Calculated properties

F-43m GaAs host with zirconium incorporated at 3.12% of the gallium lattice positions (6.9×10²⁰ cm⁻³), periodically repeated neutral dopants, lattice constants fixed at the undoped r2SCAN values, no SOC by LAK on r²SCAN geometries (remark: not checked against measurements) -> computed band centre of the majority-spin Zr d impurity band in the band gap above the VBM 1.31 eV, computed lower band edge of the majority-channel Zr d gap level with respect to the VBM 1.23 eV, computed top of the spin-majority Zr d states within the gap relative to the valence band maximum 1.41 eV, electron filling of the spin-majority Zr d-derived gap level 50 %, fraction on Zr of the majority-spin Zr d level in the gap 70 %